## amorphous GeO2, Y on Ge's site
DFT-HSE06 results
remark: this method failed its lab check; a learned potential made the glass
σ of ε(0/-1) − E_VBM over sites: 0.26 eV

## amorphous In₀.₁₄₂₉Ga₀.₁₄₂₉Zn₀.₁₄₂₉O₀.₅₇₁₄, Ta incorporated on the Ga site (TaGa)
DFT-HSE06 results
remark: this method failed its lab check; a learned potential made the glass; often metastable
σ of ε(+2/0) − E_VBM over sites: 0.15 eV